Calculated properties

formula; space group; system; theory; remark; result
trigonal SiO2; P3121; alpha-quartz form, [0001] tensile test, cell otherwise relaxed; r²SCAN; -; "true stress at 13.8% tensile strain 15.0 GPa; true stress at 15% tensile strain 17.0 GPa; true stress at 17.5% tensile strain 21.3 GPa; true stress at 20% tensile strain 25.7 GPa; true stress at 22.5% tensile strain 30.6 GPa; true stress at 25% tensile strain 35.7 GPa"
cubic Au; Fm-3m; under [111] uniaxial tensile stress; PBEsol; past the first instability in r2SCAN; "true stress at 7.5% tensile strain 6.77 GPa; true stress at 10% tensile strain 8.41 GPa; true stress at 12.5% tensile strain 9.72 GPa; true stress at 15% tensile strain 10.6 GPa; true stress at 17.5% tensile strain 10.9 GPa; true stress at 20% tensile strain 10.7 GPa"
GaAs; F-43m; ordered alloy with Mg substituting for 1 of 8 Ga atoms, F-43m Ga7MgAs8 cell, zero net charge, [111] tensile loading, transverse and shear stresses relaxed; PBEsol; -; "true stress at 15% tensile strain 10.8 GPa; true stress at 15.6% tensile strain 10.8 GPa; true stress at 15.9% tensile strain 10.8 GPa; true stress at 16.2% tensile strain 10.4 GPa; true stress at 17.5% tensile strain 7.73 GPa"
Al; Fm-3m; under a constant hydrostatic pressure of 8 GPa, in tension along [111], other stresses relaxed, stress and strain counted from the hydrostatic state; r²SCAN; past the first instability in r2SCAN; true stress at 35% tensile strain 19.5 GPa
Ir; Fm-3m; in uniaxial strain normal to (110), lateral lattice held; r²SCAN; past the first instability in r2SCAN; "true stress at 12% tensile strain 44.0 GPa; true stress at 15% tensile strain 45.8 GPa; true stress at 18% tensile strain 45.5 GPa; true stress at 21% tensile strain 43.8 GPa"
rhombohedral Al2O3; R-3c; corundum structure, uniaxial tension along [2-1-10], all other stress components relaxed; r²SCAN; past the first instability in r2SCAN; "true stress at 15% tensile strain 41.8 GPa; true stress at 17.5% tensile strain 42.2 GPa; true stress at 20% tensile strain 40.7 GPa"
hexagonal GaN; P63mc; wurtzite-type, uniaxial tensile stress ∥ [2-1-10] added to a fixed isotropic tension of 2 GPa, cell otherwise relaxed, stress and strain taken from the prestressed state; RPBE; -; "true stress at 1% tensile strain 2.58 GPa; true stress at 2.5% tensile strain 6.16 GPa; true stress at 5% tensile strain 11.7 GPa; true stress at 7.5% tensile strain 16.5 GPa; true stress at 10% tensile strain 20.5 GPa; true stress at 12.5% tensile strain 23.8 GPa"
AlN; P63mc; ordered alloy with Be substituting for 1 of 8 Al atoms, wurtzite-type, uncharged Al7BeN8 cell in space group P3m1, [0001] tensile loading with all other stresses relaxed to zero; RPBE; -; "true stress at 10.6% tensile strain 27.3 GPa; true stress at 10.9% tensile strain 27.5 GPa"
orthorhombic TiSi2; Fddd; structure type C54, axis convention c > a > b, tensile axis [011], other σij = 0; RPBE; -; "true stress at 1% tensile strain 3.03 GPa; true stress at 2.5% tensile strain 7.15 GPa; true stress at 5% tensile strain 12.8 GPa; true stress at 7.5% tensile strain 17.4 GPa; true stress at 10% tensile strain 21.0 GPa"
cubic RuSi; Pm-3m; under [111] uniaxial tensile stress; PBEsol; past the first instability in r2SCAN; "true stress at 10% tensile strain 16.8 GPa; true stress at 12.5% tensile strain 19.0 GPa; true stress at 15% tensile strain 20.3 GPa; true stress at 17.5% tensile strain 21.1 GPa; true stress at 20% tensile strain 21.6 GPa; true stress at 22.5% tensile strain 21.8 GPa"
cubic Ta; Im-3m; under [210] uniaxial tensile stress; PBEsol; -; "true stress at 1% tensile strain 1.76 GPa; true stress at 2.5% tensile strain 4.26 GPa; true stress at 5% tensile strain 8.26 GPa; true stress at 7.5% tensile strain 11.2 GPa; true stress at 10% tensile strain 13.2 GPa; true stress at 12.5% tensile strain 15.5 GPa"
hexagonal SiC; P63mc; polytype 4H, laterally constrained uniaxial deformation normal to (0001); RPBE; -; "true stress at 16.5% tensile strain 41.9 GPa; true stress at 18% tensile strain 39.5 GPa"